DFT results

Na2NiV2O4F6·2H2O (space group P21/c) by r²SCAN+U → slope of Eg versus pressure -57.3 meV/GPa, computed band-gap deformation potential dE_g/d ln V 2.80 eV, computed rate of change of the minimum vertical gap with the natural logarithm of volume 3.08 eV, d(log moment)/d(log volume) -0.04, B 48.9 GPa
Mn2 O12 S3 (space group No. 148) by r²SCAN+U → slope of Eg versus pressure 0.9 meV/GPa, computed band-gap deformation potential dE_g/d ln V -0.04 eV, computed rate of change of the minimum vertical gap with the natural logarithm of volume 0.00 eV, d(log moment)/d(log volume) 0.30, B 44.0 GPa
C13H18N2O4 (space group No. 9) by r²SCAN+rVV10 → slope of Eg versus pressure -58.4 meV/GPa, computed band-gap deformation potential dE_g/d ln V 0.66 eV, computed rate of change of the minimum vertical gap with the natural logarithm of volume 0.69 eV, B 11.3 GPa
KIO3 (space group R3) by r²SCAN → slope of Eg versus pressure -145 meV/GPa, computed band-gap deformation potential dE_g/d ln V 3.99 eV, computed rate of change of the minimum vertical gap with the natural logarithm of volume 3.99 eV, B 27.5 GPa
Au1 Ge1 In1 S3 (space group No. 63) by r²SCAN → slope of Eg versus pressure -80.3 meV/GPa, computed band-gap deformation potential dE_g/d ln V 3.77 eV, computed rate of change of the minimum vertical gap with the natural logarithm of volume 3.68 eV, B 46.9 GPa
Cu1 O4 S1 (space group No. 15) by r²SCAN → slope of Eg versus pressure 1.2 meV/GPa, computed band-gap deformation potential dE_g/d ln V -0.03 eV, computed rate of change of the minimum vertical gap with the natural logarithm of volume -0.33 eV, d(log moment)/d(log volume) 0.01, B 26.4 GPa
C7H12Ag3N3O6S (space group No. 2) by r²SCAN+rVV10 → slope of Eg versus pressure -71.6 meV/GPa, computed band-gap deformation potential dE_g/d ln V 2.05 eV, computed rate of change of the minimum vertical gap with the natural logarithm of volume 1.77 eV, B 28.6 GPa
As1 Cu4 K1 S4 (space group No. 4) by r²SCAN → slope of Eg versus pressure -33.9 meV/GPa, computed band-gap deformation potential dE_g/d ln V 1.54 eV, B 45.5 GPa
SnBr4 (space group P21/c) by r²SCAN+rVV10 → slope of Eg versus pressure -202 meV/GPa, computed band-gap deformation potential dE_g/d ln V 1.69 eV, computed rate of change of the minimum vertical gap with the natural logarithm of volume 1.69 eV, B 8.4 GPa
SnNbF6 (space group C2/m) by r²SCAN → slope of Eg versus pressure -62.8 meV/GPa, computed band-gap deformation potential dE_g/d ln V 0.55 eV, computed rate of change of the minimum vertical gap with the natural logarithm of volume -0.07 eV, d(log moment)/d(log volume) 0.03, B 8.7 GPa
tetragonal BaSnF4 by r²SCAN+rVV10 → slope of Eg versus pressure -130 meV/GPa, computed band-gap deformation potential dE_g/d ln V 4.32 eV, computed rate of change of the minimum vertical gap with the natural logarithm of volume 2.29 eV, B 33.1 GPa
CoV3(PO4)6 (space group P1) by r²SCAN+U → slope of Eg versus pressure 12.5 meV/GPa, computed band-gap deformation potential dE_g/d ln V -0.78 eV, computed rate of change of the minimum vertical gap with the natural logarithm of volume -0.57 eV, d(log moment)/d(log volume) 0.06, B 62.0 GPa